DFT results

Task: estimate the r2SCAN result for LaMg6Zn4 (space group P-6m2).
Answer: average volume per atom 20.5 A^3/atom

Task: estimate the r2SCAN+rVV10 result for Ba2CePaSb4 (space group P2/m).
Answer: average volume per atom 36.7 A^3/atom

Q: What does r2SCAN give for Cs2AmNb2O7 (space group Cmcm)?
A: The average volume per atom is 16.2 A^3/atom.

Task: estimate the r2SCAN result for Ba4Pt3Ge (space group Pmm2).
Answer: average volume per atom 31.1 A^3/atom

Q: What does r2SCAN give for MnAuZn2 (space group I-4m2)?
A: The average volume per atom is 15.1 A^3/atom.

Q: What does r2SCAN+rVV10 give for Mg8PbBi6 (space group R-3)?
A: The average volume per atom is 28.6 A^3/atom.

Task: estimate the r2SCAN result for Ca2Pt2O7 (space group Fd-3m).
Answer: average volume per atom 12.1 A^3/atom

Q: What does r2SCAN+rVV10 give for La4Bi2S9 (space group Pnma)?
A: The average volume per atom is 24.6 A^3/atom.

Task: estimate the r2SCAN result for Pd2Cu7 (space group P-31m).
Answer: average volume per atom 12.3 A^3/atom

Q: What does r2SCAN+rVV10 give for Fr5PuO6 (space group C2/m)?
A: The average volume per atom is 24.3 A^3/atom.

Task: estimate the r2SCAN result for CsInF4·2H2O (space group C2/c).
Answer: average volume per atom 13.4 A^3/atom

Q: What does r2SCAN give for SrLa(AsO4)2 (space group I-4)?
A: The average volume per atom is 13.6 A^3/atom.